Calculated properties

B2GP-PLYP-D3(BJ)//ωB97X-D3(BJ) gives the gas-phase ion-pair formation e⁻ + Fe(chd)(CO)3 → Fe(chd)(CO)2⁻ + CO⁺ + e⁻ (chd: 1,3-cyclohexadiene) (remark: not checked against measurements; the double hybrid and the other functionals disagree; spin-contaminated) a thermochemical threshold energy at 0 K of 15.84 eV.

r²SCAN-D4/SMD//B3LYP-D4 gives the SiHF2(SiH3) + NH2OH reaction yielding SiHF2(ONH2) + SiH4 in water (1 M undissociated species in pure water, implicit solvent only) (remark: checked against only a few measurements) a Gibbs energy of reaction at 25 °C of -113.1 kJ/mol.

ωB97X-D3(BJ) gives an intermediate of the gas-phase ligand exchange PtH2(CH3)Cp + AlH3 → PtH3Cp + AlH2(CH3) (2S+1 = 1, both reactant-side and product-side bonds present) a Pt-C distance (bond that the reaction breaks) of 2.32 Å, a Pt-C Mayer bond order (bond that the reaction breaks) of 0.34, a Al-H distance (bond that the reaction breaks) of 1.88 Å, a Al-H Mayer bond order (bond that the reaction breaks) of 0.28, a Pt-H distance (bond that the reaction forms) of 1.63 Å and a Pt-H Mayer bond order (bond that the reaction forms) of 0.58.

LAK on r²SCAN geometries predicts that an O atom (bonded to 3 In and 1 Zn; 3.60 Å from the defect) at an O vacancy (charge +2; the missing O was bonded to 4 In; nearest metals In at 2.1 Å, In at 2.4 Å, In at 2.6 Å, In at 3.1 Å and In at 3.1 Å) in indium zinc oxide (amorphous, 5 In per 1 Zn) (remark: such values missed their lab check; a learned potential made the glass) has a quadrupole coupling C_Q of ¹⁷O of 2.05 MHz.